At the DFT (PBEsol) level, the (11-20) facet of GaAgAu2Sc4 (space group R-3m, no. 166) (9.5 Å thin film) shows a work function Φ of 3.73 eV.
According to optPBE-vdW, a sheet of MoCu2Se4 (space group I-42m, no. 121) (layer count 1) has an E_vac − E_VBM of 5.38 eV.
At the DFT (PBEsol) level, a neutral H interstitial in Hg4SeTe3 (space group Pmn21) (32-atom cell, from the pure elements) (remark: doubtful) shows a formation energy E_f of 0.81 eV.
At the MACE-MPA-0 (machine-learned potential) level, Mg substituting for Al in NbRu2Al (space group Fm-3m) (1 in 8) shows a substitutional energy of 1.24 eV.
According to hybrid DFT (HSE06), Pb replacing In (Pb_In) (site 3 of 3) in GaIn6YN8 (space group P-42m, no. 111) (1/12 substitution) has a calculated widest gap in the density of states around E_F of 0.917 eV and a calculated ε(lowest unoccupied) − ε(highest occupied) of 0.000 eV.
According to DFT (LDA), Zn replacing Hf (Zn_Hf) in 1T-HfS2 (space group P-3m1, no. 164) (1/9 substitution) (remark: doubtful: the moment doesn't fit the electron count, so bands are partly filled on this k-mesh) has a total spin moment per cell of 0.562 μ_B and a largest local magnetic moment (spin contribution) of 0.040 μ_B.
At the DFT (PBEsol) level, the (100) surface of ScFe4As2 (space group P42/mnm) (10.4 Å film) shows a mean density of states in a window of roughly ±0.2 eV centred on E_F of 0.982 states/eV per atom, a DOS spin polarization near E_F of 14.30 % and a largest local magnetic moment (spin contribution) of 2.419 μ_B.
According to HSE06+D3, SnGeS2Se2 (space group P1) has a mean atomic volume of 23.3 A^3/atom.